Calculated properties

formula; case; method; remark; 0 K thermochemical threshold energy [eV]
the gas-phase ion-pair formation e⁻ + Co(NMe2) → Co⁻ + NMe2⁺ (rearranged) + e⁻; -; r²SCAN-D4//ωB97X-D3(BJ); "not checked against measurements; a ground state's spin is unsure"; 7.36
the gas-phase dissociative electron attachment e⁻ + Cr(CO)4(NCMe) → Cr(CO)4⁻ + MeCN; NCMe: acetonitrile; ωB97M-V//ωB97X-D3(BJ); not checked against measurements; -0.21
gas-phase dissociative ionization e⁻ + SbCl2(OtBu) → SbCl2⁺ + OtBu + 2 e⁻; -; ωB97M-V//ωB97X-D3(BJ); not checked against measurements; 11.42
gas-phase ion-pair formation e⁻ + SbH(tBu)2 → Sb(tBu)2⁺ + H⁻ + e⁻; -; B2GP-PLYP-D3(BJ)//ωB97X-D3(BJ); not checked against measurements; 9.23
gas-phase ion-pair formation e⁻ + GeMe3Et → GeMe3⁺ + C2H5⁻ + e⁻; -; CCSD(T)//ωB97X-D3(BJ); not checked against measurements; 9.90
gas-phase dissociative ionization e⁻ + PGMEA → CH3OCH2CH(O)CH3⁺ (rearranged) + CH3CO + 2 e⁻; parent molecule: 1-methoxy-2-propyl acetate; CCSD(T)//ωB97X-D3(BJ); -; 10.00
gas-phase dissociative ionization e⁻ + AsMe2Ph → AsMe2 + Ph⁺ + 2 e⁻; -; CCSD(T)//ωB97X-D3(BJ); not checked against measurements; 11.50
gas-phase dissociative ionization e⁻ + SbH(NEtMe)2 → SbH(NEtMe) + NEtMe⁺ (rearranged) + 2 e⁻; -; PBE0-D3(BJ)//ωB97X-D3(BJ); not checked against measurements; 7.29
gas-phase ion-pair formation e⁻ + P(NEt2)2(OH) → P(NEt2)(OH)⁻ + NEt2⁺ (rearranged) + e⁻; -; r²SCAN-D4//ωB97X-D3(BJ); not checked against measurements; 7.52
gas-phase dissociative electron attachment e⁻ + LaH(OEt)2 → La(OEt)2⁻ + H; -; ωB97M-V//ωB97X-D3(BJ); not checked against measurements; 2.26
dissociative electron attachment to gas-phase WF6(THF) yielding WF6⁻ and tetrahydrofuran; thf: tetrahydrofuran; PBE0-D3(BJ)//ωB97X-D3(BJ); not checked against measurements; -2.80
the gas-phase ion-pair formation e⁻ + TiCl4(thf) → TiCl3(thf)⁺ + Cl⁻ + e⁻; thf: tetrahydrofuran; PBE0-D3(BJ)//ωB97X-D3(BJ); not checked against measurements; 6.51